{"compound": "cubic Zn2Ge3O8", "space_group": "P4332", "method": "DFT-r2SCAN", "mean Bader basin volume (Zn) [Å³]": 10.5, "mean Bader basin volume (Ge) [Å³]": 6.2, "mean Bader basin volume (O) [Å³]": 12.4}
{"compound": "Eu3ZnNb2O9", "space_group": "P-3m1", "method": "DFT-r2SCAN", "other spins edge below the valence band top [eV]": 3.00, "other spins edge above the conduction band bottom [eV]": 0.17}
{"compound": "orthorhombic BaCaNi3Ge2", "space_group": "Pmma", "method": "DFT-r2SCAN", "bulk modulus [GPa]": 64}
{"compound": "CoPt3", "space_group": "Pmmm", "method": "DFT-r2SCAN", "computed band gap with spin-orbit coupling [eV]": 0.00}
{"compound": "Cu2Se", "space_group": "P43212", "method": "DFT-HSE06", "computed least direct gap [eV]": 1.52, "computed band gap with spin-orbit coupling [eV]": 1.25, "observed": "Cu2Se (cubic, Fm-3m): band gap = 1.4 eV (indirect); Cu2Se (α, Fm-3m): band gap = 1.25 eV"}
{"compound": "rhombohedral La6Mg2FeCo", "space_group": "R3m", "method": "DFT-r2SCAN", "reflectance (450 nm) [%]": 47, "reflectance (550 nm) [%]": 56, "reflectance (633 nm) [%]": 52, "reflectance (650 nm) [%]": 52}
{"compound": "tetragonal MgNbCo2", "space_group": "P4/mmm", "method": "DFT-r2SCAN", "net moment [μB/atom]": 0.0}
{"compound": "tetragonal CdPa4O10", "space_group": "I4/m", "method": "DFT-r2SCAN", "states at the Fermi level [per eV per atom]": 0.36}
{"compound": "β-ZrI2", "method": "r²SCAN+rVV10 shifted to the HSE06 gap", "refractive index at long wavelengths": 3.42, "electronic permittivity": 11.7, "refractive index at 589 nm": 3.01, "birefringence at long wavelengths": 1.813, "birefringence at 589 nm": 0.911, "onset of direct absorption at 1 per μm [eV]": 0.83}
{"compound": "orthorhombic ScRhAl", "space_group": "Pnma", "method": "DFT-r2SCAN", "electrons per atom (filled shells, Sc 3d)": 1.7, "band centre from the Fermi level (filled shells, Sc 3d) [eV]": -2.13, "electrons per atom (filled shells, Rh 4d)": 8.5, "band centre from the Fermi level (filled shells, Rh 4d) [eV]": -2.79, "electrons per atom (filled shells, Al 3p)": 2.3, "band centre from the Fermi level (filled shells, Al 3p) [eV]": -3.02}
{"compound": "monoclinic Y3Rh7As4", "space_group": "C2/m", "method": "DFT-r2SCAN", "mean Bader charge (Y) [e]": 1.75, "mean Bader charge (Rh) [e]": -0.52, "mean Bader charge (As) [e]": -0.41}
{"compound": "monoclinic Y6CTe3Se2", "space_group": "C2/m", "method": "r²SCAN+rVV10", "elastic constant (C11) [GPa]": 137, "elastic constant (C12) [GPa]": 38.9, "elastic constant (C13) [GPa]": 53.9, "elastic constant (C22) [GPa]": 136, "elastic constant (C23) [GPa]": 52.6, "elastic constant (C33) [GPa]": 128}
{"compound": "tetragonal Ba2Pd4ZnSn3", "space_group": "P-4m2", "method": "DFT-r2SCAN", "density [g/cm³]": 7.83}
{"compound": "monoclinic Sm2NBr2Cl", "space_group": "C2/m", "method": "r²SCAN+rVV10", "field gradient Vzz (N) [×10²¹ V/m²]": 1.78, "field gradient's asymmetry (N)": 0.23, "quadrupole coupling size (N) [MHz]": 0.880, "highest NQR line (N) [MHz]": 0.711, "field gradient Vzz (Cl) [×10²¹ V/m²]": 3.58, "field gradient's asymmetry (Cl)": 0.15}
{"compound": "monoclinic FeNi3Cu4", "space_group": "C2/m", "method": "DFT-r2SCAN", "electrons per atom (filled shells, Fe 3d)": 6.6, "band centre from the Fermi level (filled shells, Fe 3d) [eV]": -3.35, "electrons per atom (filled shells, Ni 3d)": 8.9, "band centre from the Fermi level (filled shells, Ni 3d) [eV]": -1.99, "electrons per atom (filled shells, Cu 3d)": 9.8, "band centre from the Fermi level (filled shells, Cu 3d) [eV]": -3.07}
{"compound": "Cu2AgGa2", "space_group": "Cmmm", "method": "DFT-r2SCAN", "states at the Fermi level per eV per atom of its element (Cu 3d)": 0.084, "states at the Fermi level per eV per atom of its element (Ag 4d)": 0.038, "states at the Fermi level per eV per atom of its element (Ga 4s)": 0.077, "states at the Fermi level per eV per atom of its element (Ga 4p)": 0.31}